Computed values

[MACE-MPA-0 (machine-learned potential)] Y4CoAg(1 0 0) surface in C2/c, No. 15, thickness t = 4.1 Å: surface energy per unit area = 1.1 J/m²
[DFT-r2SCAN] L10 VRh(1 1 0) surface, thickness t = 15.3 Å: surface energy per unit area = 2.7 J/m²